First-principles data

| Compound | Symmetry | Case | Method | Remark | Electron affinity (EA) [eV] |
|---|---|---|---|---|---|
| monoclinic ordered In0.5Ga0.5S0.75Se0.25 | Cm, #8 | 2D sheet, number of layers: 1 | LDA | doubtful | 4.3 |
| monoclinic Hf3SnS8 | P2/m, #10 | 2D sheet, 2L | HISS | - | 5.5 |
| CuGeO3 | P21/c | (010) surface, 13.5 Å film | HISS | - | 4.7 |
| Y2Cu2O5 | C2/m | (010) surface, 7.8 Å film | MS-B86bl | - | 3.9 |
| Cu2SnCl6 | R-3 | sheet, 1 layer | MGGAC | doubtful: the run may have ended in a false, metastable or unconverged electronic or spin state | 4.5 |
| trigonal HgPo (mercury polonide) | P3121, #152 | (10-10) slab, film thickness 5.3 Å | rev-vdW-DF2 | - | 4.2 |
| trigonal ScGaAl2O6 | P-3m1, #164 | (10-10) slab, film thickness 8.2 Å | HSE06 | - | 3.2 |
| TeO3 (tellurium trioxide) | - | 2D sheet | PBEsol+D3(BJ) | - | 6.5 |